Computed values

crystal & symmetry & system & theory & remark & result \\
\hline
Mn$_5$Fe & P-62m & strained +3.38% in shear between [11-20] and [1-100] & MEAM (force field) & without LO-TO splitting & top zone-centre optical mode 238 cm⁻¹ \\
WMo$_2$CoRu & Fmm2 & - & r²SCAN & - & volume 14.3 Å3/atom \\
Ta$_2$GaC MAX phase & - & (0001)-plane biaxial strain: -1.2% & SevenNet-l3i5 (machine-learned potential) & without LO-TO splitting & top zone-centre optical mode 620 cm⁻¹ \\
Fe2Pd & Cmmm & - & HSE & - & near-Fermi-level density of states (DOS, window half-width ≈ 0.2 eV) 0.434 states/eV per atom; spin polarisation of the electronic states near the Fermi level -57.57 %; maximum spin magnetic moment on a single atom 3.410 Bohr magnetons \\